DFT results

HSE06 run on GaN, Li_i-Li_Ga associate, charge +1, spin 1, about Cs symmetry, nucleus: N with 4 Ga at 1.93 to 1.95 Å, 2.98 Å from the atom with the most spin, mean of 2 alike finished: l = 1 component of the spin population in the atom's PAW sphere = 0.043 electrons
HSE06 run on m-ZrO2, point defect Ag_Zr, charge +2, spin 1/2, about C1 symmetry, nucleus: O with 1 Ag at 2.02 Å and 2 Zr at 2.18 to 2.26 Å, 2.63 Å from the atom with the most spin (remark: a lower, rearranged state exists) finished: l = 1 component of the spin population in the atom's PAW sphere = 0.043 electrons